First-principles data

Crystal; Symmetry; Case; Method; Remark; Formation energy [eV]
TaW3Se6Te2; P-6m2; neutral V_{W} defect (next to 6 Se), 36-atom cell, chemical potentials of the pure elements; rev-vdW-DF2; doubtful: it includes the strain energy of another functional's geometry; 4.52
Sr-Pd-Bi compound SrPd2Bi2; P-1; neutral Sr_{Bi} defect (4-fold site), 30-atom cell, chemical potentials of the pure elements; optB88-vdW; doubtful: it includes the strain energy of another functional's geometry; -0.53
Sr2PtI (strontium platinum iodide); P21/m; neutral V_{I} defect, 32-atom cell, chemical potentials of the pure elements; HSE06 hybrid DFT; doubtful: it includes the strain energy of another functional's geometry; 3.30
Sr-Mg-Ga-Sn compound Sr2MgGa3Sn4; P-4m2; neutral Sr_{Sn} defect (site 2 of 3), 30-atom cell, chemical potentials of the pure elements; MACE-MPA-0 (machine-learned potential); doubtful: it relaxed to a cell whose proportions differ from the given one's by over 8%; -0.33